crystal & case & functional & remark & quadrupole coupling C_Q of ¹⁷O [MHz] \\
\hline
InGaZnO4 in the amorphous state & O atom (bonded to 2 In, 1 Ga and 1 Zn; 2.58 Å from the defect) at an O vacancy holding one H (charge +1; as H on metal; the missing O was bonded to 2 In and 2 Zn; nearest metals In at 2.0 Å, Zn at 2.2 Å, Zn at 2.2 Å, In at 2.6 Å and Zn at 3.2 Å) & HSE06 on r2SCAN geometries & such values missed their lab check; a learned potential made the glass & -2.66 \\